{"compound": "Si", "system": "interstitial H atom complexed with a substitutional Au dopant, charge 0, spin 1, about Cs symmetry, nucleus: Si with 3 Si at 2.33 to 2.35 Å and 1 Au at 2.36 Å, 2.36 Å from the atom with the most spin", "method": "HSE", "remark": "the ground state is unsure", "N↑ − N↓ in the atom's Voronoi cell [electrons]": 0.116, "integrated s spin density inside the atomic PAW sphere [electrons]": 0.004, "Np↑ − Np↓ in the atom's PAW sphere [electrons]": 0.037, "d-orbital spin population in the atom's PAW sphere [electrons]": 0.006}
{"compound": "HfO2", "space_group": "Pca21", "system": "vacancy of Hf, charge -1, spin 1/2, about C1 symmetry, nucleus: Hf with 7 O at 2.02 to 2.40 Å, 2.4 Å from the atom with the most spin", "method": "PBEsol on HSE06 geometries", "remark": "the state is in doubt; the electron may be partly the host's own", "N↑ − N↓ in the atom's Voronoi cell [electrons]": 0.001}
{"compound": "zinc-blende Si0.5Ge0.5", "system": "Si-site vacancy, an ordered alloy, charge -2, spin 1, about C3v symmetry, nucleus: Si with 4 Ge at 2.40 to 2.44 Å, 2.44 Å from the atom with the most spin, mean of 6 alike", "method": "PBEsol on HSE06 geometries", "remark": "the ground state is unsure", "N↑ − N↓ in the atom's Voronoi cell [electrons]": 0.052}
{"compound": "sinoite (Si2N2O)", "system": "Ti substituting for Si, charge -2, spin 1, about C1 symmetry, nucleus: Ti with 1 O at 1.91 Å and 3 N at 2.05 to 2.08 Å, part of the defect and with the most spin", "method": "HSE", "remark": "this charge is never the stable one; the ground state is unsure", "N↑ − N↓ in the atom's Voronoi cell [electrons]": 1.635, "integrated s spin density inside the atomic PAW sphere [electrons]": 0.012, "Np↑ − Np↓ in the atom's PAW sphere [electrons]": 0.013, "d-orbital spin population in the atom's PAW sphere [electrons]": 1.521}